DFT results

Calculations on the reaction Mo((CH3)3CN)(NH)* → Mo((CH3)3CNH)N* on Mo/N-terminated β-Mo2N(001) with rev-vdW-DF2 (remark: this method missed its lab check; the program warned about an electronic state) yield an activation barrier from the adsorbed reactant of 2.73 eV. Calculations on the reaction NH3(g) → NH2* + H* (dissociative adsorption; NH2 goes to the Al adatom and H to the N rest atom) at an adatom and the nearest rest atom (bare Al and bare N) on clean AlN(000-1)-2×2 with Al adatoms (1.00 nm² cell) with transition-state theory on RPBE//r2SCAN+rVV10 (remark: r2SCAN+rVV10 missed its lab check on barriers) yield a log10 of the rate constant of crossing the barrier in s⁻¹ (from the adsorbed state, 1100 °C) of 10.5, a log10 of the rate constant of crossing the barrier in s⁻¹ (from the adsorbed state, 1350 °C) of 10.7 and a log10 of the rate constant of crossing the barrier in s⁻¹ (from the adsorbed state, 1600 °C) of 10.8. Calculations on an O atom (bonded to 3 Ga; 3.25 Å from the defect) at an O vacancy holding one H (charge -1; as H on metal; the missing O was bonded to 1 In and 2 Ga; nearest metals Ga at 1.5 Å, In at 1.6 Å, Ga at 2.3 Å, Ga at 3.3 Å and Zn at 3.6 Å) in amorphous oxide with a metal composition of In:Ga:Zn = 1:4:1 with DFT (r2SCAN) (remark: not checked against measurements; a learned potential made the glass; metals trap two of the electrons, and in HSE06 such forms are almost never as stable as charge +1; without the cell's charged background, about 0.2 eV higher per unit of positive charge; with the core hole its sign may differ) yield an initial-state O 1s binding-energy shift (relative to its element's mean in the defect-free film) of -0.28 eV and an initial-state O 1s binding-energy shift (relative to the same atom without the defect) of 0.03 eV. With HSE06 on r2SCAN+rVV10 geometries, we obtain for the 180° domain wall on (010) in polar orthorhombic (Pca21) HfO2 (with the tetragonal pattern kept and the polar layers shifted by half a cell, at -2% biaxial strain across the polar axis) (remark: not checked against measurements) a calculated band gap (of a single domain, on the supercell's k-mesh) of 6.1 eV, a calculated band gap (with the walls, on the supercell's k-mesh) of 6.0 eV, a valence band edge relative to a single domain's of 0.08 eV and a conduction band edge relative to a single domain's of 0.00 eV. With hybrid DFT (HSE06), we obtain for interstitial N in monoclinic ZrO2 [P21/c] (charge -2, spin 1/2, about C1 symmetry, nucleus: N with 3 Zr at 2.12 to 2.18 Å and 2 O at 2.20 to 2.42 Å, part of the defect and with the most spin) (remark: this charge is never the stable one) a net p spin on the atom (in its PAW sphere) of 0.492 electrons. With ωB97X-D3(BJ), we obtain for gaseous GaMe(vinyl) (name: methyl(vinyl)gallium) a zero-point energy of 2.098 eV. Calculations on the gas-phase reaction AlH2(SiMe3) → AlH + SiHMe3 with CCSD(T)//PBE0-D3(BJ) (remark: not checked against measurements) yield an activation enthalpy at 298 K (one step) of 159.1 kJ/mol. With DFT (PBEsol), we obtain for Zr migration by the vacancy mechanism in hexagonal La2O3 [P-3m1] (path: the lowest for long-range travel within one plane, on La's site, paired with a vacancy of La, charge -2) (remark: not checked against measurements) a migration barrier of 1.84 eV. With HSE06 on r2SCAN geometries, we obtain for a Zn atom (bonded to 4 O at 1.96 to 2.04 Å) in InGaZnO4 (amorphous, low density, 4.75 g/cm³) (defect-free, quenched sample 7) (remark: such values missed their lab check; a learned potential made the glass) a quadrupole coupling C_Q of ⁶⁷Zn of -13.8 MHz. With rev-vdW-DF2//r2SCAN+rVV10, we obtain for the etch step CHF3(g) → CHF2 (near the surface, with no covalent bond to it) + F (on 1 Ni) (CHF3 breaking its C-F bond) on unpassivated NiO(100) surface (1.38 nm² cell) (remark: not checked against measurements; no Hubbard U) an adsorption energy before reaction (negative if bound) of -0.23 eV. Calculations on a Ga atom (bonded to 5 O; 3.57 Å from the defect) at interstitial H (charge -1; as H on metal; nearest metals Zn at 1.6 Å, Ga at 2.2 Å, Zn at 2.7 Å, Ga at 2.9 Å and In at 3.0 Å) in amorphous oxide with a metal composition of In:Ga:Zn = 1:3:2 with HSE06 on r2SCAN geometries (remark: such values missed their lab check; a learned potential made the glass; usually not the lowest form at this charge) yield a quadrupole coupling C_Q of ⁷¹Ga of 15.5 MHz. Calculations on one H2 molecule in bond-switch-generated a-SiO2 of normal density with rev-vdW-DF2 on r2SCAN+rVV10 geometries (remark: not checked against measurements; the glass is a bond-switching model) yield a solution energy at the lowest site (from the free gas, negative if bound, median over 5 cells) of -0.12 eV. With rev-vdW-DF2, we obtain for CH2C(O)CHC(CH)O(ads) on Pt(111) a shortest bond from adsorbate C to surface Pt of 2.06 Å, a shortest bond from adsorbate O to surface Pt of 2.13 Å, a longest C-C bond length within the adsorbate of 1.52 Å and a longest C-O bond length within the adsorbate of 1.29 Å. With r2SCAN+rVV10, we obtain for polar Pca2₁ HfO2 with cation-site fractions of 6.25% La and 6.25% Nb ((001) film at 0% biaxial strain, one quasi-random Hf28La2Nb2O64 cell) a volume per cation site of 33.78 Å³, a mean polar displacement of the anions from their fluorite sites of 0.279 Å and a mean in-plane stress (positive if tensile) of 0.0 GPa. With transition-state theory on rev-vdW-DF2//r2SCAN+rVV10, we obtain for the reaction O-H* + MoCl5 → O-MoCl4* + HCl at a full inhibitor layer of methanesulfonic acid (bound by MeSO3H + OH* → CH3SO3* + H2O; 3.6 per nm²) on a-Al2O3 slab with 7.2 surface OH per nm² (1.11 nm² cell, gas at 10 Pa) (remark: not checked against measurements; a surface atom is drawn up, over an unknown barrier; an unconfirmed saddle; one patch of a glass that a learned potential made; other bonds change too; the slab has a lower form; with estimated vibrations) a log10 of the net rate per site in s⁻¹, ignoring competing reactions (250 °C) of -12.0, a log10 of the net rate per site in s⁻¹, ignoring competing reactions (400 °C) of -9.9 and a log10 of the net rate per site in s⁻¹, ignoring competing reactions (550 °C) of -8.5. With DFT (PBEsol), we obtain for a H-for-N substitution (H_N) in β-silicon nitride (2c (on the threefold axis) N site, charge +2) (remark: its small supercell probably lowers the symmetry) a distance from H to Si (the nearest Si) of 1.76 Å, a distance from H to Si (the 2nd nearest Si) of 1.77 Å and a distance from H to Si (the 3rd nearest Si) of 2.67 Å.